Crystal  Symmetry  Case  Method  Remark  Result
tetragonal In$_2$Al$_2$SbAs$_3$  P$\bar{4}$m2  +0.75% strain applied along the [001] axis  vdW-DF3-opt2  -  E$_{strain}$ 0.223 meV per atom; uniaxial tensile stress (negative in compression) 0.383 GPa
trigonal LaPbSbO$_6$  P312  (11$\bar{2}$0) plane strained biaxially by +2%  PBEsol  -  E$_{strain}$ 5.655 meV per atom; mean in-plane stress σ$_∥$ (positive = tensile) 3.008 GPa
tetragonal Ba$_2$ZrTiN$_4$  P4mm  (001) plane strained biaxially by +1.2%  PBEsol  -  E$_{strain}$ 3.081 meV per atom; mean in-plane stress σ$_∥$ (positive = tensile) 2.553 GPa
In2Ga2S3Se  R3m  +2% biaxial strain in the (0001) plane, other dimensions held  r2SCAN+D3(BJ)  -  E$_{strain}$ 7.038 meV per atom; mean in-plane stress σ$_∥$ (positive = tensile) 2.183 GPa
orthorhombic ZrGeO$_4$  Cmmm  (010) plane strained biaxially by -2.25%  mBEEF  -  E$_{strain}$ 29.03 meV per atom; mean in-plane stress σ$_∥$ (positive = tensile) -16.44 GPa
2H-WSe$_2$  -  +3% [11$\bar{2}$0]/[0001] shear strain  r2SCAN+D3(BJ)  -  E$_{strain}$ 0.966 meV per atom; shear stress 0.489 GPa
4H-GaSe  -  +2% strain applied along the [11$\bar{2}$0] axis  CHGNet 0.3.0+D3(BJ) (machine-learned potential)  -  E$_{strain}$ 1.067 meV per atom; uniaxial tensile stress (negative in compression) 0.766 GPa
CdAs2  I4122  -2% biaxial strain in the (001) plane  PBEsol  -  E$_{strain}$ 4.070 meV per atom; mean in-plane stress σ$_∥$ (positive = tensile) -1.220 GPa
c-BP  -  uniaxially strained by -3.6% along [001], zero transverse strain  PET-OMAD-S (machine-learned potential)  -  E$_{strain}$ 14.21 meV per atom; uniaxial tensile stress (negative in compression) -11.08 GPa
Ga2Se2S  Cm  -4.5% biaxial strain in the (100) plane, other dimensions held  rVV10  -  E$_{strain}$ 42.95 meV per atom; mean in-plane stress σ$_∥$ (positive = tensile) -7.268 GPa
tetragonal YLuV$_2$Se$_8$  I$\bar{4}$  +1.5% biaxial strain in (001), no Poisson relaxation  BLYP  -  E$_{strain}$ 4.457 meV per atom; mean in-plane stress σ$_∥$ (positive = tensile) 1.752 GPa
trigonal GaAl$_2$As$_3$  P3m1  (10$\bar{1}$0) plane strained biaxially by -2%  r2SCAN  -  E$_{strain}$ 9.449 meV per atom; mean in-plane stress σ$_∥$ (positive = tensile) -3.315 GPa
alpha-PbO  P4/nmm  -3% uniaxial strain along [001]  LDA  -  E$_{strain}$ 1.122 meV per atom; uniaxial tensile stress (negative in compression) -0.659 GPa
trigonal MgCd$_2$S$_2$Te  P3m1  +4.5% biaxial strain in (0001), no Poisson relaxation  PBEsol  -  E$_{strain}$ 34.60 meV per atom; mean in-plane stress σ$_∥$ (positive = tensile) 4.308 GPa
MgCdZn2O4  I-4m2  +3% biaxial strain in the (001) plane  r2SCAN  -  E$_{strain}$ 11.65 meV per atom; mean in-plane stress σ$_∥$ (positive = tensile) 5.584 GPa
monoclinic CaTlSbBr$_2$Cl$_4$  C2  uniaxially strained by +3% along [001], zero transverse strain  MACE-MPA-0 (machine-learned potential)  -  E$_{strain}$ 1.325 meV per atom; uniaxial tensile stress (negative in compression) 0.375 GPa
rhombohedral InAlPAs  R3m  (0001) plane strained biaxially by +1%  GFN1-xTB (tight binding)  -  E$_{strain}$ 1.754 meV per atom; mean in-plane stress σ$_∥$ (positive = tensile) 1.180 GPa
O1-NiO2  P-3m1  +3.6% shear strain between [1-100] and [0001]  rVV10  doubtful: it relaxed to a cell whose proportions differ from the given one's by over 8%  E$_{strain}$ 0.433 meV per atom; shear stress 0.363 GPa
PbSe2  I4/mcm  +1.5% biaxial strain in the (001) plane, other dimensions held  PBEsol  -  E$_{strain}$ 4.652 meV per atom; mean in-plane stress σ$_∥$ (positive = tensile) 1.833 GPa
monoclinic Rb$_4$HCl$_2$Br  P2/m  -0.5% strain applied along the [100] axis  PET-OMAD-S (machine-learned potential)  -  E$_{strain}$ 0.037 meV per atom; uniaxial tensile stress (negative in compression) -0.068 GPa
trigonal In$_3$BN$_3$P  P3m1  +2% biaxial strain in (11$\bar{2}$0), no Poisson relaxation  PBEsol  -  E$_{strain}$ 11.77 meV per atom; mean in-plane stress σ$_∥$ (positive = tensile) 6.156 GPa
CsRbCaCl4  I4mm  -2.4% biaxial strain in the (001) plane  MS2  -  E$_{strain}$ 6.008 meV per atom; mean in-plane stress σ$_∥$ (positive = tensile) -1.285 GPa
h-BN  -  -0.5% strain applied along the [11$\bar{2}$0] axis  rev-vdW-DF2  -  E$_{strain}$ 0.622 meV per atom; uniaxial tensile stress (negative in compression) -4.248 GPa
half-Heusler ZrCoBi  -  -1% strain applied along the [110] axis  PBEsol  -  E$_{strain}$ 0.992 meV per atom; uniaxial tensile stress (negative in compression) -1.649 GPa